{"formula": "MgSe5Sr4", "sg": "R-3m", "xc": "r2SCAN meta-GGA", "volumetric mass density [g/cm³]": 4.463, "mean distance to the closest neighbouring atom [Å]": 3.039, "lattice constant a [Å]": 4.325, "lattice constant c [Å]": 53.03, "average distance from the Sr site to its 6 nearest neighbors [Å]": 3.107}